compound  space group  method  reflectance (450 nm) [%]  reflectance (550 nm) [%]  reflectance (633 nm) [%]  reflectance (650 nm) [%]
ScZr3Sb2  I4mm  r²SCAN  40  46  53  54
Pd₂AgSe₃  P3̄m1, No. 164  r²SCAN  52  54  56  56
La₅P₄F  I4, No. 79  r2SCAN+rVV10  30  28  25  23
RhMnSr₂O₆  I4/m, No. 87  r2SCAN+U  27  28  29  28
Rh₂ScGe₂  I4/mmm, No. 139  r²SCAN  46  50  53  52
IrTi₄N₂  Cmcm, No. 63  r²SCAN  49  53  58  58
Ga₄Ir₂Mn  R3̄m, No. 166  r²SCAN  41  50  58  59
La2Pt3GaSn4  P-4m2  r²SCAN  50  50  53  53
Er₅Sb₃  Pnma, No. 62  r2SCAN+rVV10  39  37  38  38
SnIn₂CaTe₄  P2/m, No. 10  r2SCAN+rVV10  48  49  51  51
Ti4MoC4  I4/m  r²SCAN  45  47  48  49
Ni₃Fe₄Si  Immm, No. 71  r²SCAN  56  58  60  60